According to r2SCAN+rVV10, a shorted metal-ferroelectric-metal structure of Pca2_1 Hf0.5Zr0.5O2(001) with W(110) as top and bottom electrodes (8 cation planes thick, ordered alloy, bcc W strained to fit the film, abrupt single-domain model, polarization counted from cubic fluorite, with V in place of all the outermost cations and 1/2 O added for each outermost cation at its top interface, polarized away from the top interface) (remark: not checked against measurements) has a film-center-to-bulk ratio of out-of-plane polarization of 100 %.